Calculated properties

The V_Ni–Cl complex in Ni3 Si1 (space group Pm-3m) (Cl next to 4 Ni and 4 Si) was studied in PBEsol on rescaled r2SCAN geometries (remark: not checked against measurements; the small cell strains the interstitial, raising its energy), where its Eb of interstitial Cl to the vacancy (no ZPE, Eb > 0 for attraction) equals 4.27 eV and its zero-point-corrected vacancy binding energy E_bind of interstitial Cl (ZPE from r2SCAN, positive when binding is favorable) equals 4.29 eV.

Within r2SCAN, the V_C–Cl complex in C1 Ta2 (space group P-3m1) (Cl next to 6 Ta) (remark: not checked against measurements; the lowest interstitial has a host atom off its site, which may take a high barrier to reach; in the undisturbed crystal it would dissolve less, bind to vacancies more strongly and perhaps move faster) is found to have an Eb of interstitial Cl to the vacancy (no ZPE, Eb > 0 for attraction) of 3.63 eV and an interstitial Cl–vacancy binding energy including zero-point energy (positive = attractive) of 3.62 eV.

The V_B–Cl complex in B2 Nb1 (space group P6/mmm) (Cl next to 1 B) was studied in RPBE on rescaled r2SCAN geometries (remark: not checked against measurements; the real crystal is probably full of vacancies, unlike this ideal one; the small cell strains the interstitial, raising its energy), where its Eb of interstitial Cl to the vacancy (no ZPE, Eb > 0 for attraction) equals 3.23 eV and its zero-point-corrected vacancy binding energy E_bind of interstitial Cl (ZPE from r2SCAN, positive when binding is favorable) equals 3.27 eV.

Cl at a vacancy trap site in W (space group Pm-3n) (the lowest of the inequivalent W sites, Cl next to 8 W) was studied in PBEsol on rescaled r2SCAN geometries (remark: not checked against measurements), where its Eb of interstitial Cl to the vacancy (no ZPE, Eb > 0 for attraction) equals 5.53 eV and its zero-point-corrected vacancy binding energy E_bind of interstitial Cl (ZPE from r2SCAN, positive when binding is favorable) equals 5.57 eV.